When Pd5AgBi [P4/mmm] is calculated with DFT-r2SCAN, the states at the Fermi level per eV per atom of its element (Pd 4d) is 0.50, the states at the Fermi level per eV per atom of its element (Ag 4d) is 0.14, the states at the Fermi level per eV per atom of its element (Bi 6s) is 0.083 and the states at the Fermi level per eV per atom of its element (Bi 6p) is 0.53.
When SrAgZn2In [Imm2, #44] is calculated with DFT-r2SCAN, the states at the Fermi level per eV per atom of its element (Sr 4d) is 0.77, the states at the Fermi level per eV per atom of its element (Ag 4d) is 0.050, the states at the Fermi level per eV per atom of its element (Zn 3d) is 0.008, the states at the Fermi level per eV per atom of its element (In 5s) is 0.052 and the states at the Fermi level per eV per atom of its element (In 5p) is 0.69.